Relaxed structures from a DFT study of the aqueous cleavage of the Si-N bond of Si(OPO(OH)2)(OH)2-NHSiH3 (a cluster model of nitride in phosphoric acid) by H2F3⁻; 3 further explicit waters

They can include metastable forms and fragments. Learned potentials proposed many of the starting structures.

The reactants' complex (3 F, 16 H, 1 N, 9 O, 1 P and 2 Si atoms, charge -1, singlet), relaxed in B3LYP-D4 in a continuum of water:
32
pbc="F F F"
O -1.764 0.773 1.46
P -1.062 1.722 0.465
O -0.579 2.975 1.097
O -2 2.021 -0.749
O 0.131 0.887 -0.181
Si 1.634 0.262 -0.109
O 2.265 0.115 -1.574
O 2.602 1 0.933
N 1.399 -1.397 0.581
Si 1.285 -1.551 2.406
F -1.133 -1.499 -2.991
F 0.78 -0.408 -3.594
F -2.839 -1.202 0.677
O -3.065 -0.074 -1.748
O -0.823 -2.494 -0.469
O 2.02 3.429 1.643
H -0.165 -0.942 -3.303
H -2.428 1.194 -1.203
H -2.256 -0.139 1.1
H 2.452 1.964 1.204
H 0.509 -1.831 0.142
H 0.617 -2.842 2.655
H 0.484 -0.406 2.866
H 2.667 -1.528 2.916
H 1.696 -0.097 -2.371
H 2.16 -2.009 0.246
H -3.122 -0.585 -0.905
H -2.385 -0.555 -2.275
H -0.904 -2.196 -1.402
H -1.591 -2.072 -0.009
H 1.049 3.376 1.448
H 2.369 4.107 1.043

The products' complex (3 F, 16 H, 1 N, 9 O, 1 P and 2 Si atoms, charge -1, singlet), relaxed in B3LYP-D4 in a continuum of water:
32
pbc="F F F"
O 1.683 -0.647 0.124
P 1.794 0.661 0.86
O 2.603 0.655 2.137
O 2.362 1.809 -0.053
O 0.308 1.096 1.25
Si -0.953 2.124 1.148
O -1.007 2.92 -0.247
O -2.287 1.298 1.534
N -0.69 -0.961 -1.302
Si -0.678 -2.267 -2.553
F -0.756 3.259 2.269
F -0.987 1.485 -2.299
F 1.87 -0.802 3.911
O 1.582 1.708 -2.512
O 0.354 -2.307 1.971
O -2.062 -1.334 1.228
H -0.891 -0.005 -1.717
H 2.058 1.781 -1.03
H 2.193 -0.174 3.169
H -2.254 0.301 1.477
H 0.239 -0.87 -0.814
H 0.361 -1.89 -3.53
H -0.355 -3.525 -1.853
H -2.025 -2.296 -3.154
H -1.034 2.374 -1.105
H -1.379 -1.131 -0.541
H 1.791 2.521 -2.995
H 0.583 1.649 -2.499
H 0.737 -1.927 2.784
H 0.854 -1.852 1.256
H -1.231 -1.724 1.612
H -2.785 -1.93 1.474

An intermediate (3 F, 16 H, 1 N, 9 O, 1 P and 2 Si atoms, charge -1, singlet), relaxed in B3LYP-D4 in a continuum of water:
32
pbc="F F F"
O 0.226 -0.357 2.803
P -0.915 -0.131 1.832
O -2.091 -1.054 1.967
O -1.465 1.356 1.945
O -0.319 -0.153 0.36
Si 0.465 -1.185 -0.692
O -0.234 -1.435 -2.169
O 2.031 -1.646 -0.283
N 1.292 0.425 -1.477
Si 0.191 1.514 -2.401
F -0.184 -2.59 -0.004
F -2.606 -2.805 -1.976
F 2.5 1.968 0.676
O -3.593 -1.672 -0.095
O 2.568 -0.063 1.894
O 0.248 3.194 1.201
H -2.993 -1.449 0.685
H -0.795 2.071 1.7
H -0.987 -2.061 -2.167
H 2.086 -2.548 0.069
H 2.055 0.12 -2.094
H 0.75 2.882 -2.303
H -1.156 1.473 -1.808
H 0.19 1.066 -3.807
H 1.76 0.964 -0.724
H 2.565 0.913 1.363
H -4.33 -2.184 0.272
H -3.013 -2.338 -1.154
H 2.578 -0.73 1.162
H 1.627 -0.168 2.325
H 0.424 3.858 1.884
H 1.125 2.763 1.018

An intermediate (3 F, 16 H, 1 N, 9 O, 1 P and 2 Si atoms, charge -1, singlet), relaxed in B3LYP-D4 in a continuum of water:
32
pbc="F F F"
O 2.53 2.385 -1.913
P 1.875 1.748 -0.75
O 1.384 2.815 0.285
O 2.881 0.774 -0.027
O 0.661 0.826 -1.115
Si -1.014 0.758 -1.317
O -1.901 0.644 0.074
O -1.699 0.598 -2.823
N -0.723 -1.196 -1.428
Si 0.588 -1.739 -2.551
F -1.165 2.439 -1.338
F 1.983 -0.879 1.68
F 0.503 -2.468 0.912
O -1.787 -1.38 1.907
O -0.537 2.294 1.874
O 0.128 0.146 3.403
H 0.878 -0.192 2.865
H 2.495 0.138 0.658
H -1.181 1.834 1.289
H -1.977 1.436 -3.223
H -0.471 -1.571 -0.501
H 0.207 -3.081 -3.045
H 0.696 -0.791 -3.674
H 1.838 -1.81 -1.774
H -1.918 -0.175 0.625
H 1.207 -1.74 1.257
H -1.067 -1.983 1.627
H -2.539 -1.947 2.136
H -1.614 -1.645 -1.67
H 0.631 2.574 0.953
H -0.63 -0.393 3.095
H -0.261 1.582 2.508
